monoclinic CuFe2O4 (copper ferrite) [C2/c, No. 15] / r2SCAN+rVV10 / energy of formation: -1.44 eV per atom [measured: CuFe2O4 (phase not stated): formation enthalpy = -231.35 kcal/mol (298 K)]
Ra4Ba2Au3As3 [I4/mmm] / r2SCAN+rVV10 / energy of formation: -1.05 eV per atom
orthorhombic ScPt2Ga [Cmcm, No. 63] / r²SCAN / energy of formation: -1.10 eV per atom
orthorhombic KGaF4 (potassium tetrafluorogallate) [Cmcm, No. 63] / r²SCAN / energy of formation: -3.03 eV per atom
orthorhombic PaN2 [Fddd, No. 70] / GGA-PBEsol / energy of formation: -1.50 eV per atom
USeS [P-62m] / r²SCAN / energy of formation: -1.71 eV per atom
tetragonal EuIr2BeSi [I4mm, No. 107] / GGA-PBE / energy of formation: -0.76 eV per atom
tetragonal KZnSb2 [P4/nmm, No. 129] / GGA-PBE / energy of formation: -0.25 eV per atom
rhombohedral MgMnS2 [R-3m, No. 166] / r2SCAN+rVV10 / energy of formation: -1.38 eV per atom
CaCu2MgN2 [P-4m2] / r²SCAN / energy of formation: -0.53 eV per atom
monoclinic MnPt(CN)3 [C2/m, No. 12] / GGA-PBEsol / energy of formation: 0.27 eV per atom
hexagonal LiCr2As3 [P6_3/mcm, No. 193] / GGA-PBE / energy of formation: -0.24 eV per atom
monoclinic Rb2Gd4Cu4S9 [C2/m, No. 12] / r²SCAN / energy of formation: -1.62 eV per atom
cubic Ca3Pt4In4 [I-43m, No. 217] / r²SCAN / energy of formation: -0.72 eV per atom
pavonite (AgBi3S5) / GGA-PBEsol / energy of formation: -0.34 eV per atom [measured: formation enthalpy = -323.4 kJ/mol (298 K, EMF)]
NiAs-type titanium arsenide / r²SCAN / energy of formation: -1.05 eV per atom
rhombohedral Sc4Pt7Ga6 [R-3m, No. 166] / r²SCAN / energy of formation: -0.97 eV per atom
Ta2VO6 [P42/mnm] / GGA-PBE / energy of formation: -2.63 eV per atom
VF4 [I41md] / r2SCAN+U+rVV10 / energy of formation: -2.97 eV per atom [measured: VF4 (P21/c): formation enthalpy = -1344 kJ/mol (298 K)]
SrIr2As2 [I4/mmm], no spin / r²SCAN / energy of formation: -0.70 eV per atom
tetragonal CrOF [I4_1md, No. 109] / r2SCAN+rVV10 / energy of formation: -2.56 eV per atom
orthorhombic LiAlSe2 (lithium aluminum selenide) [Pna2_1, No. 33] / r²SCAN / energy of formation: -1.26 eV per atom
rhombohedral K4H3(BH4) [R3m, No. 160] / r2SCAN+rVV10 / energy of formation: -0.36 eV per atom
tetragonal Zn2SnGeN4 [P-42m, No. 111] / r²SCAN / energy of formation: -0.17 eV per atom
Cr2MoO6 [P42/mnm] / HSE / energy of formation: -2.11 eV per atom
tetragonal NiSi3P4 [I-42m, No. 121] / GGA-PBE / energy of formation: -0.27 eV per atom
monoclinic MgCrO3 [Pc, No. 7] / r2SCAN+U+rVV10 / energy of formation: -2.41 eV per atom
Li4Mn2As3 [C222] / r²SCAN / energy of formation: -0.70 eV per atom
rhombohedral KPtGa2 [R-3m, No. 166] / r2SCAN+rVV10 / energy of formation: -0.48 eV per atom
monoclinic Mn3Sb2S6 [C2, No. 5] / r2SCAN+rVV10 / energy of formation: -0.70 eV per atom
SmN [Fm-3m] / r²SCAN / energy of formation: -1.73 eV per atom [measured: formation enthalpy = -330 kJ/mol (rock salt)]
tetragonal Ac2AlTiO6 [I4/mmm, No. 139] / HSE / energy of formation: -3.39 eV per atom